Simulation summary

[DFT (r2SCAN)] tetragonal Ta4N3 (tantalum nitride) (I4/mmm), migration of the carbon interstitial, on the way C takes a site of N and pushes that atom out, at the highest saddle for diffusion within the (001) plane, C next to 5 Ta, host N displaced off the lattice sites: d_min(C-Ta) = 1.93 angstrom, offset of the carbon atom from the closest occupied tantalum site (perfect-crystal position) = 1.42 angstrom, distance from C to the nearest N vacancy = 1.6 angstrom, jump length of C = 3.06 angstrom